Simulation summary

the gas-phase ligand exchange Si(CH3)3(N(CH3)2) + Zn(C2H5)2 → Si(CH2CH3)(CH3)3 + Zn(N(CH3)2)(C2H5) by transition-state theory with Eckart tunneling on PW6B95-D3(BJ)//ωB97X-D3(BJ) (remark: not checked against measurements) → log₁₀[k∞(100 °C)/(cm³ molec⁻¹ s⁻¹)] -34.6, log₁₀[k∞(200 °C)/(cm³ molec⁻¹ s⁻¹)] -31.0, log₁₀[k∞(300 °C)/(cm³ molec⁻¹ s⁻¹)] -28.6, log₁₀[k∞(400 °C)/(cm³ molec⁻¹ s⁻¹)] -26.9
pristine Mo(110), MoO2Cl2 adsorbed on a full inhibitor layer of ethanol (bound by EtOH → C2H5O* + ½ H2; 5.9 per nm²), 1.54 nm² cell, gas at 10 Pa by transition-state theory on optB88-vdW//r2SCAN+rVV10 (remark: not checked against measurements; it binds more strongly between the inhibitors; the adsorbed precursor is ionized, so this holds only at about one per cell; with estimated vibrations) → log₁₀ of the equilibrium fractional surface coverage of the undissociated molecule at 400 °C, reactions excluded -4.1
tetragonal (P42/nmc) ZrO₂ co-doped with Ga on 3.12% and Sc on 3.12% of the cation sites, with compensating vacancies on 1.56% of the O sites, stress-free, one quasi-random Zr30GaScO63 cell by r2SCAN (remark: the same calculation in r2SCAN+rVV10 missed its lab check) → energy difference from the polar Pca2_1 phase, E − E(Pca2_1) 7.3 meV per formula unit
Ti(C₂H₅)Cl₃(a) → Ti(C₂H₄)Cl₃(a) + H(a) on the Al-terminated (110) face of Al₃Ti by RPBE//rev-vdW-DF2 (remark: the program warned about an electronic state; further bonds break past the saddle) → transition-state energy relative to the adsorbed reactant 0.84 eV
bare Ir(111) surface, Cl atom (bonded to Mo) of intact adsorbed MoCl5, coverage 0.98 per nm² by RPBE ΔSCF on r2SCAN+rVV10 geometries (remark: its lab check passed, but had no case like this; may be in another magnetic state; a charge-transfer final state, so the main line may lie higher) → chlorine 2p3/2 electron binding energy below the Fermi level after calibration against a single experimental peak 197.31 eV
gas-phase dissociative electron attachment e⁻ + Ga(allyl)Me2 → Ga(allyl)Me + CH3⁻ by ωB97M-V//ωB97X-D3(BJ) (remark: not checked against measurements) → thermochemical threshold Eth(0 K) 3.14 eV
gaseous PtClF5 by ωB97X-D3(BJ) → μ 4.29 D
an O dangling bond (backed by one Si) with added H near the interface of SiO2 on Si(001) (model 4), 7.4 Å into the amorphous SiO2 from interface 1 by HSE06 (remark: one site in one model) → spin-only total magnetic moment of the supercell, charge state 0 0.00 Bohr magnetons
AlN [P6₃mc], ordered alloy with Ga substituting for 1 of 4 Al atoms, wurtzite structure, neutral Al3GaN4 cell of symmetry P3m1, Ga fills whole (0001) planes, in tension along [0001], other stresses relaxed by PBEsol → true stress at 1% tensile strain 3.33 GPa, true stress at 2.5% tensile strain 8.42 GPa, true stress at 5% tensile strain 16.9 GPa, true stress at 7.5% tensile strain 24.8 GPa, true stress at 10% tensile strain 31.6 GPa, true stress at 12.5% tensile strain 36.6 GPa
the gas-phase dissociative electron attachment e⁻ + InFBr → InBr⁻ + F by CCSD(T)//ωB97X-D3(BJ) (remark: not checked against measurements) → thermochemical threshold Eth(0 K) 2.18 eV
Al substituting for Ru at the coincidence interface of RuAl(110) with Ti(0001), one antisite atom per 1.26 nm², matched at 10:18 surface cells, rotated by 5.3°, Ti strained by -2.2% and -4.2% by r2SCAN (remark: not checked against measurements; an idealized interface, with no sites tried inside the Ti; a lower structure may exist; a lower, rearranged form isn't counted) → segregation energy at the most stable site, relative to a substitutional site in bulk RuAl (negative = favorable segregation) 0.11 eV
Zr substitutional at the W site of freestanding single-layer 2H-WS₂ by HSE06 (remark: such values missed their lab check) → (0/-1) CTL above the VBM 0.82 eV, (0/-1) CTL below the CBM 1.54 eV, defect level ε(0/-1) with respect to the vacuum level -5.29 eV, (-1/-2) CTL above the VBM 1.87 eV, (-1/-2) CTL below the CBM 0.50 eV, defect level ε(-1/-2) with respect to the vacuum level -4.25 eV